Computed values

[MS0] CsI₃In (space group R3̄): calculated energy band gap = 0.00 eV